At the DFT (PBEsol) level, RP-structured Ba₅Sn₄O₁₃ (relaxed to zero stress) (remark: not checked against measurements) shows a ΔEf relative to 4 perovskite BaSnO₃ + 1 rocksalt BaO of -509.9 meV per formula unit.